Calculated properties

formula, symmetry, system, theory, remark, DOS within ~0.4 eV of EF [states/eV per atom]
TiRhZn, P-3m1, "Nb substituting for Ti, 1 in 12", r2SCAN+D3(BJ)-ATM, -, 0.541
ZrTaSn2Se8, "P2/m, No. 10", "neutral Zr interstitial (Zr_i), supercell of 36 atoms", HSE06+D3(BJ), -, 0.267
Rh2Pt, "Pnma, No. 62", -, HSE06 hybrid DFT, -, 1.116
Hf3Ti2W3C4, "P3m1, No. 156", "neutral vacancy on the Hf sublattice (V_Hf) (site 2 of 3), supercell of 48 atoms", r2SCAN+SOC, "doubtful: the cells may differ in a second way, such as a distortion that only some of them made, so their differences needn't come from the stated change", 0.677